Computed values

* (0001) face of 4H-SiC with a single OH on every outermost silicon, reaction O-H* + MoO2Cl2 → O-MoOCl2(OH)*, 0.98 nm² supercell, gas pressure 10 Pa: transition-state theory on HSE06-D3(BJ)//r²SCAN+rVV10 (remark: r2SCAN+rVV10 missed its lab check on sticking probabilities; a higher saddle may lie on the way; a lower path may exist; an unconfirmed saddle; on the hexagonally stacked one of this polytype's two terraces; with estimated vibrations) log10(k/s⁻¹) from the adsorbed state at 250 °C -4.6
* splitting of Mo(C6H6)2* into Mo(C6H6)* and C6H6* on the (110) face of molybdenum with preadsorbed hydrogen at 4.6 × 10¹⁴ cm⁻², slab cell with a surface area of 1.75 nm²: rev-vdW-DF2 (remark: this method missed its lab check on clean surfaces' barriers; a lower path, on which other bonds change too, may exist; the path may rise further; any barrier to entering the layer is left out; only an estimate, as no saddle converged) apparent activation energy relative to the gas-phase reactant -0.80 eV
* the reaction Al(C2H5)2(EtCp)* → Al(C2H5)(EtCp)* + C2H5* on Al-terminated RuAl(100): harmonic transition-state theory on rev-vdW-DF2 (remark: this method missed its lab check on barriers) log10 k_fwd (s⁻¹) at 200 °C 5.3, log10 k_fwd (s⁻¹) at 300 °C 6.8, log10 k_fwd (s⁻¹) at 400 °C 7.8, lg(k_rev/s⁻¹) at 300 °C, site-normalised, unit coverages 6.4, log10 of the reactive sticking coefficient at 300 °C 0.0
* atomic Br adsorbed on Si-terminated C54-TiSi2(111) precovered with 8.8 Br per nm², slab cell with a surface area of 1.36 nm²: rev-vdW-DF2 (remark: the surface itself rearranges; the layer has a lower arrangement that the search missed; the search may have missed a lower arrangement of the layer; may include a further rebuilding of the surface; the layer is metastable) d_min(Br–Ti), adsorbate Br to surface Ti 2.64 Å, d_min(Br–Si), adsorbate Br to surface Si 2.67 Å
* gas-phase dissociation AsCl2(SMe) → AsCl2 + SMe: ωB97M-V//ωB97X-D3(BJ) (remark: not checked against measurements) energy required to break the bond at T = 0 K 2.46 eV
* a-InGaZnO4 (low density, 4.75 g/cc), O atom (bonded to 2 In and 1 Ga; 2.82 Å from the defect) at an O vacancy (charge 0; the missing O was bonded to 2 Ga and 1 Zn; nearest metals Zn at 1.3 Å, Ga at 1.6 Å, Ga at 1.7 Å, Ga at 3.5 Å and In at 3.8 Å): LAK on r²SCAN geometries (remark: such values missed their lab check; a learned potential made the glass; the sign means little, as η is near 1) C_Q(¹⁷O) 4.24 MHz
* clean (110) facet of W, reaction C5H14NSi* + NH3 → SiMe3(NMe2) + NH2* at a full inhibitor layer of (dimethylamino)trimethylsilane (bound by SiMe3(NMe2) → SiC5H14N* + ½ H2; 2.0 per nm²), 1.48 nm² supercell, gas pressure 10 Pa: transition-state theory on r²SCAN+rVV10 (remark: this method missed its lab check on layers' densities and losses; includes a rearrangement of the surface) Arrhenius activation energy of the reaction from the adsorbed state at 250 °C 0.98 eV, log10(A / s⁻¹) for the reaction from the adsorbed state at 250 °C 12.1, log10(k/s⁻¹) from the adsorbed state at 250 °C 2.7
* 180° domain wall on (11-20) in R3c LiNb0.364Ta0.636O3, the Y wall, one random arrangement of 220 sites: HSE06 on r²SCAN+rVV10 geometries (remark: not checked against measurements) domain wall energy density 107 mJ/m², average activation energy per unit wall area for moving a flat domain wall by one step 24 mJ/m²
* the gas-phase dissociative electron attachment e⁻ + MoCp(OMe) → Mo(OMe)⁻ + Cp: r²SCAN-D4//ωB97X-D3(BJ) (remark: not checked against measurements) 0 K thermochemical threshold energy 3.40 eV
* parallel bilayer of H-MoTe2 midway between AbA BcB and AbA CaC stacking, anion sites in capitals, lowest plane first, at a biaxial strain of +2%: HSE06-D3(BJ) on r²SCAN+rVV10 geometries (remark: not checked against measurements; sensitive to the layer spacing, which this method didn't relax) stacking energy relative to AbA BcB 45.27 meV per unit cell
* Rh(acac)(CO)2 adsorbed on Rh(111) precovered with 10.2 Si per nm², 1.57 nm² cell, acac: acetylacetonate: r²SCAN+rVV10//rev-vdW-DF2 (remark: the same calculation in rev-vdW-DF2 missed its lab check on clean surfaces; the slab's lower magnetic state isn't used) adsorption energy (negative values indicate binding) -3.69 eV
* isolated neutral B–Ba diatomic system, most stable electronic state found: scalar-relativistic r²SCAN highest occupied one-electron energy level at an internuclear separation of 1.6 Å -3.35 eV, highest occupied one-electron energy level at an internuclear separation of 1.8 Å -2.79 eV, highest occupied one-electron energy level at an internuclear separation of 2 Å -2.67 eV, highest occupied one-electron energy level at an internuclear separation of 2.2 Å -2.81 eV
* transition state for the gas-phase reaction of Si(OCH3)3(CH2CH2CH3) with SiH(OSiH3)3 to give Si(OCH3)2(CH2CH2CH3)(Si(OSiH3)3) and CH3OH, singlet path; second reactant: a molecular model of a hydride; surface modeled: silica: ωB97X-D3(BJ) length of the Si-O bond being cleaved 1.84 Å, Mayer bond order (MBO) of the Si–O bond being broken 0.65, length of the H-Si bond being cleaved 2.03 Å, Mayer bond order (MBO) of the H–Si bond being broken 0.28, Si···Si distance (forming bond) 2.69 Å, Mayer bond order (MBO) of the Si–Si bond being formed 0.64
* amorphous Si3N4 with 4.3 NH2 and 4.3 NH per nm², reaction MeSO3H → CH3SO3* + H* (MeSO3H = methanesulfonic acid), 1.16 nm² cell, gas at 10 Pa: transition-state theory on optB88-vdW//r²SCAN+rVV10 (remark: r2SCAN+rVV10 missed its lab check on sticking probabilities; its edge-sharing tetrahedra may be unusually reactive; no saddle was found; one patch of a glass that a learned potential made; the product can fall back, so it assumes a further step that takes 1 s; the slab has a lower form) log₁₀ of the net reaction rate per surface site (s⁻¹) at 150 °C, side reactions ignored 4.4, log₁₀ of the net reaction rate per surface site (s⁻¹) at 250 °C, side reactions ignored 3.5, log₁₀ of the net reaction rate per surface site (s⁻¹) at 350 °C, side reactions ignored 0.8, log₁₀ of the net reaction rate per surface site (s⁻¹) at 450 °C, side reactions ignored -1.2
* gas-phase dissociative electron attachment e⁻ + MoMeCl5 → MoMeCl4 + Cl⁻: B2GP-PLYP-D3(BJ)//ωB97X-D3(BJ) (remark: not checked against measurements) 0 K thermochemical threshold energy -1.96 eV
* the aqueous cleavage of the Si-O bond of Si(CH3)3-OSiH3 (a cluster model of a low-k organosilicate) by OH⁻ with N(CH3)4⁺, 3 further explicit waters, etchant at 1 mol/L, its parts already together, associative path: LC-ωPBE-D3(BJ)/SMD//B3LYP-D4 (remark: this method missed its lab check; the change with temperature is unreliable) decadic logarithm of the Eyring–Polanyi rate per bond in s⁻¹ at 80 °C with the pre-formed etchant complex at 1 mol dm⁻³ 0.1
* reaction Ti(N(CH3)2)2Cl2* + Al* → Ti(N(CH3)2)2Cl* + AlCl* on Al-terminated Al3Ti(110): harmonic transition-state theory on RPBE//rev-vdW-DF2 (remark: a lower path, on which other bonds change too, may exist) log10 of the forward reaction rate per site in s⁻¹ at unit coverages and 200 °C 2.6, log10 of the forward reaction rate per site in s⁻¹ at unit coverages and 300 °C 4.5, log10 of the forward reaction rate per site in s⁻¹ at unit coverages and 400 °C 5.8, lg(k_rev/s⁻¹) at 300 °C, site-normalised, unit coverages -1.9
* SiO2/Si0.75Ge0.25(110) system with the in-plane lattice parameter fixed to that of Si, Ge atom (bonded to 4 Si at 2.38 to 2.40 Å; 8.5 Å into the Si0.75Ge0.25 from the interface) in a stack: PBEsol ΔSCF on HSE06 geometries (remark: atoms' shifts narrowly missed their lab check; one small model of the interface) Ge 2p XPS peak shift toward higher binding energy from the average position inside the Si0.75Ge0.25 0.00 eV, Ge 2p BE shift due to initial-state effects, relative to the average BE inside the Si0.75Ge0.25 0.00 eV, final-state contribution to the Ge 2p core-level shift relative to the mean line inside the Si0.75Ge0.25 0.00 eV
* one W atom filling a single Mo vacancy 0.6 Å beneath the Si-terminated (110) facet of Mo3Si: r²SCAN+rVV10 on rescaled rev-vdW-DF2 geometries (remark: the same calculation in rev-vdW-DF2 missed its lab check on pure metals) formation energy of substitutional W on the Mo site (referenced to the elemental solids) 0.42 eV, impurity segregation energy, E(this site) − E(same site type 4.1 Å deep) 0.05 eV
* cubic germanium in Fd-3m, aluminum replacing germanium at the intrinsic stacking fault on the (111) plane, q = -1, with respect to the same defect in the bulk: r²SCAN (VASP) (remark: not checked against measurements) E_seg (hexagonal stacking, 0.4 Å from the fault midplane) 0.003 eV, E_seg (hexagonal stacking, 2.9 Å from the fault midplane) -0.003 eV, relative energy of the site with local cubic stacking at a distance of 3.7 Å from the middle of the fault 0.007 eV, relative energy of the site with local cubic stacking at a distance of 10.3 Å from the middle of the fault -0.001 eV
* unpassivated Ru(0001) surface, reaction BCl3 → BCl2* + Cl* (dissociative adsorption), in-plane supercell area 1.01 nm²: rev-vdW-DF2//r²SCAN+rVV10 (remark: not checked against measurements) ΔE_ads before reaction (negative if bound) -1.59 eV, reaction energy relative to the separated reactants -2.47 eV
* Si3H8* ⟶ SiH3SiH2SiH2* + H* at the Si-terminated (011) facet of PtSi (lattice constants b < a < c): RPBE//rev-vdW-DF2 (remark: the reactant is unbound in this method, so this means little) barrier height from the adsorbed reactant to the transition state 0.42 eV
* Si–O bond cleavage by H2SO4 in the low-k organosilicate cluster model Si(CH3)(OH)2-OSiH3 in aqueous solution, extra explicit H2O: 3, etchant: 1 mol/L, preassociated, mechanism: associative, path: alternative to lowest found: r²SCAN-D4/SMD//B3LYP-D4 (remark: this method missed its lab check) effective activation Gibbs energy at 25 °C (maximum rise above the lowest preceding minimum, reactants included) 78.7 kJ mol⁻¹
* interstitial C in the Σ11 (113)[1-10] symmetric tilt GB of CaF2-structured CoSi2, 1 solute atom per 0.94 nm²: DFT (PBEsol) (remark: not checked against measurements; the fracture surfaces are metastable) change in ideal work of separation per segregant atom, Rice-Wang thermodynamic model, segregant at its most favourable site on either fracture surface (negative if embrittling) -0.56 eV